formula  symmetry  case  functional  remark  result
near-interface Al_Ga plus H in an a-HfO₂/a-InGa₃Zn₂O₈ stack  -  3.0 Å into the amorphous InGa3Zn2O8 from interface 1  HSE06  one site in one model; not checked against measurements  hydrogen binding energy with respect to interstitial H 4.9 Å into amorphous InGa₃Zn₂O₈ (positive = bound), Fermi level at the valence-band maximum of amorphous InGa₃Zn₂O₈ 0.04 eV; energy to release H to an interstitial site 4.9 Å into amorphous InGa₃Zn₂O₈, Fermi level at mid-gap of amorphous InGa₃Zn₂O₈ 0.04 eV; binding energy of H relative to interstitial H at 4.9 Å into the amorphous InGa₃Zn₂O₈, positive for bound, E_F at the a-InGa₃Zn₂O₈ CBM 0.04 eV
H-passivated 4H-SiC(0001) with one H per top-layer Si atom  -  band of the Si-H stretch of SiH bonded to three C (the lower in wavenumber of 2 such; 2 modes per cell) at the reacting site after the step Si-H* + HfCl4 → Si-HfCl3* + HCl, 1.0 nm² cell  r2SCAN+rVV10  the product may have lower forms  lowest harmonic frequency in the band 1987 cm^-1; highest harmonic normal-mode frequency within the band 2007 cm^-1; ν̃_harm (E ⊥ surface) 2005 cm^-1; ω_harm (E ∥ surface) 1999 cm^-1
w-ZnO:Ca with Ca at 8.33% of cation sites  -  (0001) film at +3% biaxial strain, one quasi-random Zn44Ca4O48 cell, single domain  LDA  not checked against measurements  piezoelectric stress coefficient e33 2.00 C/m2; piezoelectric stress coefficient e31 -0.44 C/m2; piezoelectric stress coefficient e15 -0.38 C/m2; e31,f -1.87 C/m2
Si dangling bond (backed by two O and one Si) with added OH near the interface of SiO2 on Si0.75Ge0.25(110) strained to Si  -  1.4 Å into the amorphous SiO2 from interface 1  HSE06  one site in one model  net magnetic moment (spin only) in charge state 0 0.00 μB
gas-phase reaction Al(CF3)Cl2 → Al(CF3)Cl + Cl  -  -  PBE0-D3(BJ)  -  d_reactant(Al-Cl), leaving ligand 2.067 angstrom; summed Wiberg-Mayer bond order to the departing ligand 0.99; relaxed force constant of the bond that breaks 284 N/m; q_Bader(leaving ligand) in the reactant -0.80 e; electronic dissociation energy to unrelaxed fragments 481 kJ/mol
bare TiN(100) surface  -  Cl atom (bonded to Mo, and to Ti of the surface; one of 4 alike) of intact adsorbed MoCl5, coverage 0.86 per nm²  r2SCAN ΔSCF on r2SCAN+rVV10 geometries  its lab check passed, but had no case like this; may be in another magnetic state  Cl 2p3/2 BE (vs. E_F, one-point calibration to experiment) 198.61 eV
OZn  -  N_O–N_O pair, charge +2, C1 symmetry, local vibrational mode: the only one, mainly a stretch of N-N  r2SCAN  the structure may be metastable in r2SCAN; the structure changed as it relaxed  fraction of the mode's kinetic energy on the other of the two defect N atoms 0.50; proportion of the vibrational mode's kinetic energy carried by one atom of the defect's nitrogen pair 0.50; tilt of the oscillation direction away from the c-axis for the other N atom of the defect complex 53 deg
F-substituted β-Ga₂O₃(010) (rearranged, initially clean, 2.9 O replaced per nm², 2 F per replaced O)  -  removal of one surface atom as GaF3(g), 1.37 nm² cell  RPBE//r2SCAN+rVV10  not checked against measurements; a rebuilt layer, which a real surface needn't reach; an upper bound  energy required for removal at the least strongly held site found, any ligands being taken from the surface 3.94 eV
oxidative addition RhCl(PF₃)(g) + NH₃(g) → RhH(NH₂)Cl(PF₃)(g)  -  -  ωB97M-V//ωB97X-D3(BJ)  this method missed its lab check on transition metals' reaction enthalpies; a species has a lower, rearranged form  ΔH_rxn at 298 K -20.8 kJ/mol; Gibbs free energy of reaction at 100 °C and 1 bar 36.3 kJ/mol; Gibbs free energy of reaction at 200 °C and 1 bar 51.6 kJ/mol; Gibbs free energy of reaction at 300 °C and 1 bar 66.6 kJ/mol; Gibbs free energy of reaction at 400 °C and 1 bar 81.4 kJ/mol
one rhodium atom on an unsupported 1H-MoS₂ monolayer with two neighbouring sulfur vacancies on the upper side  -  -  RPBE on r2SCAN+rVV10 geometries  the same calculation in r2SCAN+rVV10 missed its lab check  binding strength at the deepest site, measured from the isolated atom (positive if bound) 4.13 eV; E_TS − E_free atom for penetration through the sheet -0.94 eV; energy relative to an adatom on the pristine sheet at its deepest site -1.78 eV; relative energy of the pass-through transition state (zero: adatom on pristine sheet) 1.41 eV
the reaction CH3C(CH)CH* → CH3C(C)CH* + H* on Si-terminated Mo3Si(110)  -  -  harmonic transition-state theory on r2SCAN+rVV10//rev-vdW-DF2  the same calculation in rev-vdW-DF2 missed its lab check on barriers  lg(k_fwd/s⁻¹) at 200 °C 5.0; lg(k_fwd/s⁻¹) at 300 °C 6.3; lg(k_fwd/s⁻¹) at 400 °C 7.3; base-10 logarithm of the per-site reverse rate constant in s⁻¹ at 300 °C and unit coverages 9.0
an adlayer of atomic Ni on Si-terminated NiSi2(111)  -  1.15 nm² cell  rev-vdW-DF2  the surface itself rearranges; lies above a mixture of thinner and denser layers in rev-vdW-DF2  eΦ at an adsorbate coverage of 7.8 per nm² 4.92 eV; mean Bader charge per adsorbate at 7.8 per nm² -0.38 e; eΦ at an adsorbate coverage of 10.4 per nm² 4.96 eV; mean Bader charge per adsorbate at 10.4 per nm² -0.41 e
a-InGaZnO (In:Ga:Zn = 1:2:1)  -  O atom (bonded to 1 In and 3 Zn at 1.94 to 2.37 Å), defect-free, quenched sample 2  LAK on r2SCAN geometries  such values missed their lab check; a learned potential made the glass  C_Q(¹⁷O) -2.87 MHz
CHCHCCH2O adsorbed on Ru(10-15)  -  -  r2SCAN+rVV10//rev-vdW-DF2  the same calculation in rev-vdW-DF2 missed its lab check  E_form (ref. CH₄(g), H₂O(g), H₂(g)) 3.19 eV
amorphous Si₃N₄ with 4.3 NH₂ and 4.3 NH per 100 Å² of surface  -  bis(ethylcyclopentadienyl)ruthenium adsorbed on a full inhibitor layer of methanesulfonic acid (bound by MeSO3H + NH2* → CH3SO3* + NH3; 3.4 per nm²), 1.16 nm² cell  transition-state theory on HSE06-D3(BJ)//r2SCAN+rVV10  not checked against measurements; one patch of a glass that a learned potential made; the slab has a lower form; with estimated vibrations  Arrhenius activation energy for molecular desorption (250 °C) 0.73 eV; base-10 logarithm of the rate constant for desorption of the intact molecule in s⁻¹ at 150 °C 9.6; base-10 logarithm of the rate constant for desorption of the intact molecule in s⁻¹ at 250 °C 11.2; base-10 logarithm of the rate constant for desorption of the intact molecule in s⁻¹ at 350 °C 12.4
amorphous InGaZnO4 of low density (4.75 g/cm³)  -  O atom (bonded to 1 In, 1 Ga and 1 Zn; 2.87 Å from the defect) at an O vacancy holding one H (charge -1; as H on metal; the missing O was bonded to 2 In and 1 Ga; nearest metals Ga at 1.7 Å, In at 1.9 Å, Ga at 3.3 Å, Zn at 3.6 Å and In at 3.7 Å)  r2SCAN  such values missed their lab check; a learned potential made the glass; it may ionize in a larger cell; metals trap two of the electrons, and in HSE06 such forms are almost never as stable as charge +1  C_Q(¹⁷O) 4.97 MHz; asymmetry parameter of the nuclear quadrupole interaction 0.44
reaction Ir(acac)* + O* → Ir* + CH3C(O)2CHC(CH3)O* on Ir(111)  -  acac: acetylacetonate  rev-vdW-DF2  this method missed its lab check; the saddle is only one stage's, and another may be higher; DFT didn't follow the whole path  reaction barrier referenced to the separately adsorbed reactants 1.66 eV
diamond(111), with one H on each top C atom  -  reaction C-H* + HfCl4 → C-HfCl3* + HCl (ligand exchange on a hydrogen-ended surface), 0.88 nm² cell  r2SCAN+rVV10  not checked against measurements  E_a from the adsorbed state 3.67 eV; TS energy vs. separated reactants 3.27 eV; reverse barrier from the adsorbed products 1.08 eV; overall kinetic barrier for reaction and desorption (largest cumulative climb between any state and a later one) 3.67 eV
bare Ag(111)  -  etch step SF6(g) → 3 F (each on 2 Ag) + SF3 (near the surface, with no covalent bond to it), where the SF3 is held as a cation (SF6 breaking its S-F bond), 1.15 nm² cell  r2SCAN+rVV10  -  ΔZPE_ads (before reaction) 0 eV; zero-point energy correction to the reaction energy, from separated reactants to product -0.19 eV
an isolated pair of neutral Cu and Ge atoms  -  lowest electronic state found, spin-unrestricted  scalar-relativistic r2SCAN  -  twice the total spin projection (2S_z) at 0.6 Å 1; twice the total spin projection (2S_z) at 0.7 Å 1; twice the total spin projection (2S_z) at 0.8 Å 1; twice the total spin projection (2S_z) at 1 Å 3; twice the total spin projection (2S_z) at 1.1 Å 3; twice the total spin projection (2S_z) at 1.2 Å 3
TaCl5 adsorbed on Al-terminated Al3Ta(110)  -  -  rev-vdW-DF2  -  change in zero-point energy upon adsorption 0.01 eV; Bader net charge Q_ads -1.92 e; adsorbate-induced work function change, one adsorbate per 1.4 nm² 0.96 eV; harmonic ν_max of the adsorbate 304 cm^-1
gaseous MoH2Cl2  -  name: dichlorodihydridomolybdenum  B2GP-PLYP-D3(BJ)//ωB97X-D3(BJ)  the singlet is spin-contaminated, so the true gap is probably about twice this  singlet energy relative to the triplet (without ZPE) 0.34 eV
cubic Al₃Sc  Pm3̄m, #221  Li impurity, rich limits set by the pure elements or spontaneous vacancies, ignoring other compounds  PBEsol on r2SCAN geometries  the same calculation in r2SCAN missed its lab check  activation energy for Al-vacancy-mediated diffusion at equilibrium under Al-rich conditions, referenced to the most stable site 3.23 eV; equilibrium activation energy Q for diffusion via Al vacancies in the Sc-rich limit, measured from its lowest-energy site 2.07 eV
a-InGaZnO (In:Ga:Zn = 5:1:3)  -  In atom (bonded to 5 O at 2.03 to 2.28 Å), defect-free, quenched sample 3  LAK on r2SCAN geometries  such values missed their lab check, which had only other elements; a learned potential made the glass  nuclear quadrupole interaction constant C_Q(¹¹⁵In) 175 MHz